{"formula": "clean Ru(0001) surface", "case": "reaction HfCp(NMe2)3 → C11H22HfN3* + H* (by C-H scission; HfCp(NMe2)3 = (cyclopentadienyl)tris(dimethylamido)hafnium) at a full inhibitor layer of methanesulfonic acid (bound by MeSO3H → CH3SO3* + ½ H2; 5.7 per nm²), 1.57 nm² surface unit cell", "xc": "r²SCAN+rVV10", "remark": "an inhibitor lifts off the surface, over an unknown barrier; includes a rearrangement of the surface; the inhibitors move aside, over an unknown barrier", "reacting C-H distance at the transition state [Å]": 1.40, "reacting H-Ru distance at the transition state [Å]": 1.95, "reacting C-Ru distance at the transition state [Å]": 3.24}